{"formula": "TiCaO3", "sg": "R-3", "expt.": "TiCaO3 (Pnma): formation enthalpy -1660.6 kJ/mol (298 K)", "xc": "r²SCAN", "formation enthalpy [eV/atom]": -3.40}
{"formula": "GaCd2AgS4", "sg": "Pmn21", "xc": "HSE06+D3", "formation enthalpy [eV/atom]": -0.69}
{"formula": "FeO", "sg": "Immm", "expt.": "FeO (Fm-3m): formation enthalpy -63.7 kcal/mol, or -1.38 eV/atom (nominal FeO)", "xc": "r2SCAN+U", "formation enthalpy [eV/atom]": -1.41}
{"formula": "Zr2O3", "sg": "P-4m2", "xc": "r²SCAN", "formation enthalpy [eV/atom]": -3.38}
{"formula": "Zr4Mg3N7", "sg": "C2/m", "xc": "r2SCAN+rVV10", "formation enthalpy [eV/atom]": -1.72}
{"formula": "Cs2RbCa2VMo2O12", "sg": "C2/c", "xc": "r²SCAN", "formation enthalpy [eV/atom]": -2.57}
{"formula": "CdCu2GeO4", "sg": "Pmn21", "xc": "HSE", "formation enthalpy [eV/atom]": -1.01}
{"formula": "BSb3N", "sg": "P-3", "xc": "r²SCAN", "formation enthalpy [eV/atom]": -0.55}